Simulation summary

Fe$_2$As$_2$TeSe (space group P$\bar{1}$, No. 2); DFT (PBEsol); conduction-band effective mass 1.10 mₑ
ZnMg$_4$S$_4$Se (space group Cm, No. 8); DFT (PBEsol); conduction-band effective mass 0.20 mₑ
Sb$_2$TeSe$_4$ (space group C2/m, No. 12); HSE06+D3(BJ); conduction-band effective mass 0.21 mₑ
Cd$_2$Sn$_3$S$_5$ (space group C2/m, No. 12); MS-PBEl (remark: doubtful: the gap is so narrow that the bands may be inverted); conduction-band effective mass 0.26 mₑ
Sn2SiGe3Se12 (space group P1); PBEsol+D3(BJ); conduction-band effective mass 0.34 mₑ
Cd$_2$KRbAs$_2$ (space group P$\bar{3}$m1, No. 164); HISS; conduction-band effective mass 0.06 mₑ
AuGaBrI3 (space group P1), sheet, 1 layer; TASK; conduction-band effective mass 1.60 mₑ
Rb2CdF4 (space group I4/mmm); PBEsol+D3; conduction-band effective mass 0.50 mₑ
ZnIn$_2$S$_4$ (zinc thioindate) (space group P$\bar{4}$2m, No. 111); DFT (PBEsol); conduction-band effective mass 0.18 mₑ
Po1 S1 Se1 Te1 Zn4 (space group I-4, No. 82); DFT-LDA; conduction-band effective mass 0.06 mₑ
AuLaSrSTe$_2$ (space group Cmcm, No. 63); r²SCAN+SOC (remark: doubtful); conduction-band effective mass 0.44 mₑ
CsLiCdTe2 (space group I-4m2); DFT-LDA; conduction-band effective mass 0.16 mₑ